compound	system	method	remark	result
MoO₂Cl₂ adsorption complex on Si₀.₅Ge₀.₅(100)-(2x1) at an hydrogen coverage of one atom per dimer atom	undissociated, 0.82 molecules/nm²	r2SCAN+rVV10	one random arrangement of the alloy; at best metastable, as a reacted form is lower in r2SCAN+rVV10	q_ads (Bader, net) -0.08 e; adsorption-induced vacuum level shift 0.09 eV
Mo(CO)6 adsorbed on hydroxylated hexagonal La2O3(0001), with 10.0 OH per nm²	coverage 0.83 per nm², intact	r2SCAN+rVV10	one of several forms of this termination; the surface is metastable, as it has a lower form; a bond of the surface opens	q_ads (Bader, net) -0.36 e; adsorption-induced vacuum level shift 1.69 eV
SiF₄/RuAl(110), clean surface	undissociated, 1.00 molecules/nm²	r2SCAN+rVV10	partly dissociated, with a bond stretched by over 18%; at best metastable, as a reacted form is lower in r2SCAN+rVV10	q_ads (Bader, net) -1.04 e; Δφ upon adsorption 0.68 eV
MoCp(CO)2(NO) adsorbed on Mo(110) precovered with 4.6 H per nm²	cell cross-section 1.75 nm^2	rev-vdW-DF2	-	total net Bader charge summed over the adsorbate atoms -2.82 e; work function shift upon adsorption -0.54 eV; harmonic ν_max of the adsorbate 3159 1/cm
CH₂OH(ads) on IrAl(110) with Al/Ir termination	-	rev-vdW-DF2	-	total net Bader charge summed over the adsorbate atoms -0.39 e; change in work function due to adsorption of one adsorbate per 1.02 nm² -0.57 eV; harmonic ν_max of the adsorbate 3570 1/cm
thiophene adsorbed on bare θ-TaN(0001), ending in Ta	undissociated, 1.12 molecules/nm²	r2SCAN+rVV10	the surface is metastable, as it has a lower form; at best metastable, as a reacted form is lower in r2SCAN+rVV10	q_ads (Bader, net) -1.80 e; Δφ upon adsorption -1.21 eV
O adatom on Ni/Si-terminated NiSi(111) at an initial Si adatom coverage of 13.0 nm⁻²	cell cross-section 1.16 nm^2	rev-vdW-DF2	-	total net Bader charge summed over the adsorbate atoms -1.64 e; work function shift upon adsorption 0.08 eV; harmonic ν_max of the adsorbate 638 1/cm
Rh(cyclo[CCH2CH2CHCHCH2CH2CH])(EtCp) adsorbed on Rh(211)	-	rev-vdW-DF2	-	total net Bader charge summed over the adsorbate atoms -0.04 e; change in work function due to adsorption of one adsorbate per 1.78 nm² -1.04 eV; harmonic ν_max of the adsorbate 3146 1/cm